Computed values

ScHf2N3 (P-3m1) / r²SCAN / computed band gap: 0.00 eV